Cr2TiNbN4 (space group Cm, No. 8)
functional: vdW-DF-cx
magnetic moment per atom: 0.00 Bohr magnetons per atom

Ta2MoCo8Ni (space group P3m1, No. 156)
functional: SOGGA
magnetic moment per atom: 0.49 Bohr magnetons per atom